We ran ωB97M-V without VV10//ωB97X-D3(BJ) on gaseous AlFI2 (name: fluorodiiodoaluminium) and found that its permanent dipole moment (PDM) is 0.98 D.
We ran PBE0-D3(BJ) on gaseous Cu(nacnac)(PH3) (nacnac: N,N'-dimethyl-2,4-pentanediiminato) and found that its dipole moment of the molecule, μ is 1.86 D, its HOMO level is -4.96 eV, its computed energy difference between the LUMO and the HOMO is 4.53 eV, its E_ZPVE is 579.3 kJ/mol, its standard molar entropy at 298 K is 521 J/(mol K) and its harmonic vibrational frequency of the most intense IR band is 1538 cm⁻¹.
We ran scalar-relativistic r2SCAN on a neutral H atom interacting with a neutral Co atom in vacuum (lowest electronic state found, positive if the Co end is positive) and found that its dipole moment at a separation of 0.05 Å is 0.30 D, its dipole moment at a separation of 0.07 Å is 0.39 D, its dipole moment at a separation of 0.1 Å is 0.37 D, its dipole moment at a separation of 0.125 Å is 0.34 D, its dipole moment at a separation of 0.15 Å is 0.34 D and its dipole moment at a separation of 0.2 Å is 0.38 D.
When gaseous LaMe2(OH) (name: hydroxodimethyllanthanum) is calculated with ωB97M-V without VV10//ωB97X-D3(BJ), the permanent dipole moment (PDM) is 4.54 D.
When gaseous Ti(NMe2)4(OMe2) is calculated with PBE0-D3(BJ), the dipole moment of the molecule, μ is 1.08 D, the HOMO level is -5.81 eV, the computed energy difference between the LUMO and the HOMO is 5.32 eV, the E_ZPVE is 1069.0 kJ/mol, the standard molar entropy at 298 K is 729 J/(mol K) and the harmonic vibrational frequency of the most intense IR band is 991 cm⁻¹.
When gaseous Li2(hmds)2(C4H10O)2 (C4H10O has SMILES CCOCC) (from the crystal with space group P-4n2, 2 formula units per primitive cell) is calculated with rev-vdW-DF2, the magnitude of the molecular dipole is 0.00 D, the average Li-O bond distance is 1.927 Å, the mean bridged Li-Li distance is 2.407 Å and the average Li-N bond distance is 2.018 Å.
When a neutral Cr atom interacting with a neutral Co atom in vacuum (lowest electronic state found, positive if the Co end is positive) is calculated with scalar-relativistic r2SCAN, the dipole moment at a separation of 0.2 Å is 0.69 D, the dipole moment at a separation of 0.25 Å is 0.20 D, the dipole moment at a separation of 0.3 Å is 0.25 D, the dipole moment at a separation of 0.35 Å is -1.55 D, the dipole moment at a separation of 0.4 Å is -2.37 D and the dipole moment at a separation of 0.45 Å is -2.12 D.
When gaseous Ga(CH3)2(OOH) is calculated with ωB97X-D3(BJ), the electric dipole magnitude is 1.15 D.
When gaseous Rh(CO)3(NO) is calculated with PBE0-D3(BJ), the dipole moment of the molecule, μ is 0.07 D, the HOMO level is -7.19 eV, the computed energy difference between the LUMO and the HOMO is 5.00 eV, the E_ZPVE is 82.4 kJ/mol, the standard molar entropy at 298 K is 417 J/(mol K) and the harmonic vibrational frequency of the most intense IR band is 2132 cm⁻¹.
We ran scalar-relativistic r2SCAN on a neutral Cr atom interacting with a neutral Hg atom in vacuum (lowest electronic state found, positive if the Hg end is positive) and found that its dipole moment at a separation of 0.3 Å is 0.64 D, its dipole moment at a separation of 0.35 Å is 0.46 D, its dipole moment at a separation of 0.4 Å is -0.15 D, its dipole moment at a separation of 0.45 Å is 0.27 D, its dipole moment at a separation of 0.5 Å is 0.32 D and its dipole moment at a separation of 0.6 Å is -3.27 D.
When gaseous ZrCl4(NH3) (name: amminetetrachlorozirconium) is calculated with ωB97M-V without VV10//ωB97X-D3(BJ), the permanent dipole moment (PDM) is 5.35 D.
When gaseous RuF2(OH) (name: difluoro(hydroxo)ruthenium) is calculated with ωB97M-V without VV10//ωB97X-D3(BJ), the permanent dipole moment (PDM) is 1.23 D.
When gaseous PtH(CH3)2(NH2) is calculated with ωB97X-D3(BJ) (remark: a species has a lower, rearranged form), the electric dipole magnitude is 0.28 D.
We ran rev-vdW-DF2 on gaseous Zn2(C5H11N2)4 (C5H11N2 has SMILES C=C(C)[N-]N(C)C) (from the crystal with space group P21, 2 formula units per primitive cell) and found that its magnitude of the molecular dipole is 2.76 D, its average Zn-N bond distance is 2.164 Å and its average Zn-C bond distance is 2.070 Å.
We ran ωB97M-V without VV10//ωB97X-D3(BJ) on gaseous SiMe3(OiPr) (name: isopropoxytrimethylsilane) and found that its permanent dipole moment (PDM) is 0.99 D.
We ran PBE0-D3(BJ) on gaseous W(nPr)Cl5 and found that its dipole moment of the molecule, μ is 4.40 D, its HOMO level is -7.68 eV, its computed energy difference between the LUMO and the HOMO is 3.27 eV, its E_ZPVE is 264.7 kJ/mol, its standard molar entropy at 298 K is 489 J/(mol K) and its harmonic vibrational frequency of the most intense IR band is 378 cm⁻¹.
We ran ωB97M-V without VV10//ωB97X-D3(BJ) on gaseous Ir(MeCp)(C2H4) (name: (ethylene)(methylcyclopentadienyl)iridium) and found that its permanent dipole moment (PDM) is 1.85 D.
We ran scalar-relativistic r2SCAN on a neutral Co atom interacting with a neutral In atom in vacuum (lowest electronic state found, positive if the In end is positive) and found that its dipole moment at a separation of 2.2 Å is -0.13 D.
When gaseous La(NHMe)3 is calculated with PBE0-D3(BJ), the dipole moment of the molecule, μ is 0.01 D, the HOMO level is -5.52 eV, the computed energy difference between the LUMO and the HOMO is 4.56 eV, the E_ZPVE is 412.3 kJ/mol, the standard molar entropy at 298 K is 462 J/(mol K) and the harmonic vibrational frequency of the most intense IR band is 3001 cm⁻¹.
We ran scalar-relativistic r2SCAN on a neutral Te atom interacting with a neutral La atom in vacuum (lowest electronic state found, positive if the La end is positive) and found that its dipole moment at a separation of 0.35 Å is -0.63 D, its dipole moment at a separation of 0.4 Å is 1.18 D, its dipole moment at a separation of 0.45 Å is 1.61 D, its dipole moment at a separation of 0.5 Å is 0.25 D, its dipole moment at a separation of 0.6 Å is 1.35 D and its dipole moment at a separation of 0.7 Å is -0.24 D.
We ran scalar-relativistic r2SCAN on a neutral Al atom interacting with a neutral Br atom in vacuum (lowest electronic state found, positive if the Br end is positive) and found that its dipole moment at a separation of 0.5 Å is 2.72 D, its dipole moment at a separation of 0.6 Å is 2.17 D, its dipole moment at a separation of 0.7 Å is 2.67 D, its dipole moment at a separation of 0.8 Å is 2.98 D, its dipole moment at a separation of 0.9 Å is 3.03 D and its dipole moment at a separation of 1 Å is 2.96 D.
When gaseous SiH(NHtBu)2 (name: bis(tert-butylamido)hydridosilicon) is calculated with ωB97M-V without VV10//ωB97X-D3(BJ), the permanent dipole moment (PDM) is 1.00 D.
We ran PBE0-D3(BJ) on gaseous [GaMe2(OH)]2 and found that its dipole moment of the molecule, μ is 0.02 D, its HOMO level is -7.30 eV, its computed energy difference between the LUMO and the HOMO is 6.78 eV, its E_ZPVE is 454.7 kJ/mol, its standard molar entropy at 298 K is 508 J/(mol K) and its harmonic vibrational frequency of the most intense IR band is 864 cm⁻¹.
When a neutral K atom interacting with a neutral Rb atom in vacuum (lowest electronic state found, positive if the Rb end is positive) is calculated with scalar-relativistic r2SCAN, the dipole moment at a separation of 0.25 Å is 2.51 D, the dipole moment at a separation of 0.3 Å is 1.89 D, the dipole moment at a separation of 0.35 Å is 1.25 D, the dipole moment at a separation of 0.4 Å is 0.90 D, the dipole moment at a separation of 0.45 Å is -1.13 D and the dipole moment at a separation of 0.5 Å is -0.81 D.
When gaseous MoHCp(OH)(CO)(NO) is calculated with ωB97X-D3(BJ), the electric dipole magnitude is 2.63 D.
When a neutral V atom interacting with a neutral Os atom in vacuum (lowest electronic state found, positive if the Os end is positive) is calculated with scalar-relativistic r2SCAN, the dipole moment at a separation of 0.7 Å is -2.69 D, the dipole moment at a separation of 0.8 Å is -2.40 D, the dipole moment at a separation of 0.9 Å is -2.50 D, the dipole moment at a separation of 1 Å is -2.74 D, the dipole moment at a separation of 1.1 Å is -2.87 D and the dipole moment at a separation of 1.2 Å is -2.79 D.
We ran PBE0-D3(BJ) on gaseous InH2(OEt) and found that its dipole moment of the molecule, μ is 1.55 D, its HOMO level is -7.35 eV, its computed energy difference between the LUMO and the HOMO is 5.80 eV, its E_ZPVE is 213.7 kJ/mol, its standard molar entropy at 298 K is 352 J/(mol K) and its harmonic vibrational frequency of the most intense IR band is 531 cm⁻¹.
When gaseous Ru(CH2CHCHCH2)(PhEt) (PhEt: ethylbenzene) is calculated with PBE0-D3(BJ), the static dipole moment is 2.28 D, the HOMO energy is -5.34 eV, the computed ε_LUMO − ε_HOMO is 5.08 eV, the zero-point energy, E_ZPE is 649.3 kJ/mol and the standard molar entropy at 298 K is 460 J/(mol K).
When gaseous HfI3 is calculated with ωB97X-D3(BJ), the electric dipole magnitude is 0.01 D.
When an isolated pair of neutral Cu and Sn atoms (lowest electronic state found, positive if the Sn end is positive) is calculated with scalar-relativistic r2SCAN, the dipole moment at a separation of 1.3 Å is 0.31 D, the dipole moment at a separation of 1.4 Å is 0.05 D, the dipole moment at a separation of 1.5 Å is -0.25 D, the dipole moment at a separation of 1.6 Å is -0.33 D, the dipole moment at a separation of 1.8 Å is -0.65 D and the dipole moment at a separation of 2 Å is -0.77 D.
When gaseous Rh(nbd)(C5H5) (from the crystal with space group C2/c, 8 formula units per primitive cell, hypothetical packing copied from the Co analogue, an ordered model of a disordered crystal) is calculated with rev-vdW-DF2, the magnitude of the molecular dipole is 0.38 D and the average Rh-C bond distance is 2.196 Å.
We ran PBE0-D3(BJ) on gaseous Mo(CH2CHCH2)Cp(CO)2 and found that its static dipole moment is 4.24 D, its HOMO energy is -5.75 eV, its computed ε_LUMO − ε_HOMO is 4.95 eV, its zero-point energy, E_ZPE is 456.2 kJ/mol and its standard molar entropy at 298 K is 458 J/(mol K).